DFT results

1. interstitial H in amorphous In-Ga-Zn oxide (In:Ga:Zn = 5:1:3): HSE06 (relaxed in HSE06) (remark: a learned potential made the glass; the activation energy is too high, to judge by measurements) standard deviation over samples of the long-range migration barrier from the deepest site (charge +1) 0.13 eV